{"compound": "cubic SiC", "space_group": "F-43m", "system": "boron on the silicon sublattice at the C-core 90° Shockley partial dislocation, Burgers vector 1/6⟨112⟩, line along ⟨110⟩, glide plane (111), core structure: glide set, with the double-period reconstruction, one defect per 12.3 Å of line", "method": "DFT-r2SCAN", "dNN(B), bulk, q = -1 [Å]": 1.77, "q_Löwdin(B), bulk, defect charge -1 [e]": 0.10}
{"compound": "amorphous In-Ga-Zn oxide (In:Ga:Zn = 1:4:1)", "system": "O atom (bonded to 3 Ga; 3.42 Å from the defect) at interstitial H (charge +1; as a hydroxyl; nearest metals Ga at 2.4 Å, Ga at 2.4 Å, Ga at 2.8 Å, Zn at 2.9 Å and Ga at 3.0 Å)", "method": "HSE06 on r2SCAN geometries", "remark": "such values missed their lab check; a learned potential made the glass", "¹⁷O QCC (C_Q) [MHz]": -4.24}
{"compound": "nitrogen-doped 2H-WS2 (P63/mmc) at a doping level of 3.7×10²⁰ atoms/cm³ (1% S-site substitution)", "system": "bulk layered structure, periodically repeated neutral impurities, r2SCAN+rVV10 lattice of the pure host, spin-orbit coupling not included", "method": "TASK on r2SCAN+rVV10 geometries", "remark": "not checked against measurements", "Fermi-surface spectral weight of the unfolded band [%]": 55, "relative N weight in the band's Fermi-surface states [%]": 8.6, "projected weight of the undoped band on the atom to be replaced, at the Fermi surface [%]": 0.3}
{"compound": "cobalt at the coincidence interface joining Mo(110) to a graphene bilayer", "system": "lowest-energy configuration, one solute atom per 1.12 nm² of interface, 16:22 surface-cell coincidence, in-plane rotation of 6.2°, in-plane strains of -0.1% and -2.6% in the graphene", "method": "r2SCAN+rVV10", "remark": "an idealized interface, with no sites tried inside the graphene", "shortest Co-Mo distance from the solute [Å]": 2.53, "shortest Co-C distance from the solute [Å]": 3.30, "Bader charge of the Co solute [e]": -0.26, "Hirshfeld spin moment of the Co solute [μ_B]": 1.82, "cobalt solute atomic volume from Voronoi analysis [Å3]": 16.4}
{"compound": "extra Sr atom in amorphous sp²-bonded BN", "system": "defect charge 0, energetically preferred site of each cell, arithmetic mean over cells", "method": "r2SCAN+rVV10 on r2SCAN geometries", "remark": "not checked against measurements; the glass is a bond-switching model; charge or spin leaves the guest in some cells; the glass settled further in some cells", "E_sol vs. bulk Sr [eV]": -2.54, "solution energy with a gas-phase Sr atom as reference [eV]": -4.52}
{"compound": "HF-mediated Si–O bond scission in the SiO2 model cluster SiF3-OSi(OH)3 in water", "system": "2 additional explicit H₂O, etchant at 1 mol L⁻¹, associative reaction path", "method": "ωB97M-V/SMD//B3LYP-D4", "remark": "this method missed its lab check", "electronic energy of the reactant complex relative to the isolated reactants [kJ/mol]": -40.8, "ΔE_elec of TS1 (Si–F formation, H transfer) vs. separated reactants [kJ/mol]": -33.3, "electronic energy of adduct IM1 with respect to the separated reactants [kJ/mol]": -65.0, "SCF energy of TS2 relative to the separated reactants, Si-O bond making with H transfer [kJ/mol]": -26.6, "ΔE_elec of INT2 (adduct) vs. separated reactants [kJ/mol]": -64.4, "electronic energy at the third saddle point (breaking Si···O bond, transfer of H) with the separated reactants taken as zero [kJ/mol]": -43.0}
{"compound": "interstitial H near the interface of Al2O3 on Al0.25Ga0.75N(0001)", "system": "5.0 Å into the Al0.25Ga0.75N from interface 2, the N face, (000-1), of Al0.25Ga0.75N against Al2O3, bonded to 1 N at charge +1, bonded to 2 Al + 1 Ga at charge -1", "method": "TASK", "remark": "one site in one model; a metastable level in HSE06; the same calculation in HSE06 missed its lab check", "Et − Ev (0/-1), Al0.25Ga0.75N [eV]": 1.37}
{"compound": "Mg+W co-substituted rocksalt GaN (cation-site fractions: 6.25% Mg, 2.08% W)", "system": "zero stress, one Ga44Mg3WN48 special quasirandom structure (SQS)", "method": "r2SCAN+rVV10", "average effective coordination number of N": 5.9, "mean N bond length [Å]": 2.107}
{"compound": "m-HfO2", "system": "hafnium–oxygen divacancy (V_Hf–V_O), O sublattice position coordinated by 3 Hf atoms, mean separation 2.08 Å, total spin magnetization 1 μB (charge state +1), 0 μB (charge state 0)", "method": "HISS", "remark": "such values missed their lab check", "ΔE_rel at q = +1, initial geometry q = 0 [eV]": 1.75, "electron–phonon coupling strength (Huang–Rhys factor) in charge state +1, from the geometry of charge state 0": 70, "effective vibrational quantum ħΩ at charge +1 along the generalized coordinate Q between charge states +1 and 0 [meV]": 22, "ΔE_rel at q = 0, initial geometry q = +1 [eV]": 1.74, "electron–phonon coupling strength (Huang–Rhys factor) in charge state 0, from the geometry of charge state +1": 55, "effective vibrational quantum ħΩ at charge 0 along the generalized coordinate Q between charge states +1 and 0 [meV]": 28}
{"compound": "cubic RhAl", "space_group": "Pm-3m", "system": "lithium substituting for rhodium (Li_Rh)", "method": "PBEsol on r2SCAN geometries", "remark": "not checked against measurements", "defect formation energy of dissolved Li, chemical potentials fixed by bulk Li and bulk Rh [eV]": 1.63}
{"compound": "amorphous In-Ga mixed oxide with a molar In-to-Ga ratio of 3:1", "system": "O atom (bonded to 3 In and 1 Ga at 1.91 to 2.49 Å), sample 6, generated by quenching, no defect introduced", "method": "DFT-r2SCAN", "remark": "such values missed their lab check; a learned potential made the glass", "¹⁷O QCC (C_Q) [MHz]": -1.09, "ηQ": 0.71}
{"compound": "the reaction HCl* → Cl* + H* on Si-terminated Mo3Si(110) precovered with 8.9 Cl per nm²", "system": "1.35 nm² cell", "method": "r2SCAN+rVV10//rev-vdW-DF2", "remark": "not checked against measurements; the layer rearranges into a higher form than its reference, and a lower one may exist", "reaction energy for separately adsorbed reactants and products [eV]": 0.02}